{"compound": "the gas-phase dissociative ionization e⁻ + ZrClBr2 → ZrBr2 + Cl⁺ + 2 e⁻", "method": "PBE0-D3(BJ)//ωB97X-D3(BJ)", "remark": "not checked against measurements", "0 K thermochemical threshold energy [eV]": 18.16}
{"compound": "amorphous In-Ga-Zn-O (In:Ga:Zn = 1:1:2)", "system": "In atom (bonded to 4 O and 1 H; to 5 O without the defect; 2.07 Å from the defect) at an O vacancy holding one H (charge +1; as H on metal; the missing O was bonded to 1 In, 1 Ga and 1 Zn; nearest metals Ga at 1.6 Å, In at 2.1 Å, Zn at 2.4 Å, Zn at 3.2 Å and Zn at 3.3 Å)", "method": "r2SCAN", "remark": "not checked against measurements; a learned potential made the glass; without the cell's charged background, about 0.2 eV higher per unit of positive charge; with the core hole its sign may differ", "In 1s BE shift (initial state only) vs. mean In BE of the defect-free film [eV]": 0.75, "defect-induced initial-state shift in the In 1s binding energy of the same atom [eV]": 0.80}